We ran optPBE-vdW on a 2D slab of MgBrAt (space group C2/m) (2 ML) and found that its electron effective mass m* is 0.23 m0.

When InGa5Al2As8 (space group C2) is calculated with DFT-HSE06, the electron effective mass m* is 0.08 m0.

When ordered Sc0.4In0.6N (space group R3m) is calculated with HISS, the electron effective mass m* is 0.23 m0.

When Cu4Al4S4TeSe3 (space group Pm) is calculated with DFT-r2SCAN, the electron effective mass m* is 0.21 m0.

When Al2ZnSeTe3 (space group P1) is calculated with DFT-HSE06, the electron effective mass m* is 0.22 m0.

We ran BEEF-vdW on a 2D slab of PbO (lead(II) oxide) (space group Pnma) (4 ML) (remark: doubtful) and found that its electron effective mass m* is 0.27 m0.

When Bi2S2Te (space group R3m) is calculated with r²SCAN+D3(BJ), the electron effective mass m* is 0.24 m0.

We ran DFT (LDA) on a sheet of Sn2S3Se (space group Cm) (1 layer) (remark: doubtful) and found that its electron effective mass m* is 0.35 m0.

When CdK2Cl4 (space group C2/m) is calculated with DFT-r2SCAN, the electron effective mass m* is 0.46 m0.

We ran LAK on Re2SSe2Te (space group P-1) and found that its electron effective mass m* is 1.40 m0.

We ran SCAN on Mg2SeIBr (space group C2/m) (remark: doubtful) and found that its electron effective mass m* is 0.41 m0.

We ran DFT-HSE06 on In4K4AsP3 (space group P1) (remark: doubtful) and found that its electron effective mass m* is 0.22 m0.

We ran r²SCAN+rVV10 on Li2TlCl3 (space group P-4m2) (remark: doubtful) and found that its electron effective mass m* is 0.81 m0.

We ran DFT (LDA) on Bi4ScSbTe9 (space group Cm) and found that its electron effective mass m* is 0.22 m0.

We ran DFT-r2SCAN on Al6Co6VNb4TaLi6 (space group P1) (remark: doubtful: the gap is so narrow that the bands may be inverted) and found that its electron effective mass m* is 1.86 m0.

When a 2D slab of gamma-H4NI (1L nanosheet) is calculated with rVV10, the electron effective mass m* is 0.52 m0.

When WAlLaO6 (space group P312) is calculated with DFT-HSE06, the electron effective mass m* is 1.14 m0.

When Zn3BeTeS3 (space group R3m) is calculated with DFT-PBEsol, the electron effective mass m* is 0.24 m0.

We ran DFT-r2SCAN on Zn3STe2 (space group Cc) and found that its electron effective mass m* is 0.14 m0.

When HgK2Cs2Sb2 (space group R-3m) is calculated with r²SCAN+SOC, the electron effective mass m* is 0.30 m0.

We ran DFT-PBEsol on HgCd4SeTe4 (space group Imm2) (remark: doubtful: the gap is so narrow that the bands may be inverted) and found that its electron effective mass m* is 0.03 m0.

We ran TM on Sr4PSbICl (space group P2/m) and found that its electron effective mass m* is 0.37 m0.

When Ag2AlGaTe4 (space group I-4) is calculated with DFT-PBEsol, the electron effective mass m* is 0.07 m0.

When ZrAl2PbO6 (space group P-3m1) is calculated with r²SCAN+rVV10, the electron effective mass m* is 1.55 m0.